Calculated properties

At the PBE level, tetragonal Ba2IrH5 in P4/nmm, No. 129 shows an atomic volume of 16.5 Å³/atom. At the r2SCAN level, V5OsGe2 in P-4m2 shows an atomic volume of 13.2 Å³/atom. According to r2SCAN+U, cubic CaMn4Fe3O12 in Im-3, No. 204 has an atomic volume of 9.9 Å³/atom. According to r2SCAN, Si3O6N in Cmc21 has an atomic volume of 15.4 Å³/atom. According to PBE, monoclinic CsBaTaTe4 in P2_1/m, No. 11 has an atomic volume of 44.9 Å³/atom. At the r2SCAN+U level, Fe3MoO6 in P21 shows an atomic volume of 11.2 Å³/atom. According to r2SCAN+rVV10, orthorhombic CsRb2NaBr4 in Pmm2, No. 25 has an atomic volume of 38.6 Å³/atom. According to PBE, orthorhombic Rb2HfSe3 in Cmc2_1, No. 36 has an atomic volume of 35.7 Å³/atom. At the r2SCAN level, hexagonal SrRh3Pb2 in P6/mmm, No. 191 shows an atomic volume of 21.5 Å³/atom. At the r2SCAN+rVV10 level, AgTaF9 in P1 shows an atomic volume of 13.4 Å³/atom. At the r2SCAN+U level, tetragonal Rb2CuScF6 in I4/mmm, No. 139 (non-spin-polarized) shows an atomic volume of 15.4 Å³/atom. At the r2SCAN level, Y2MgS4 in Cmc21 shows an atomic volume of 21.7 Å³/atom.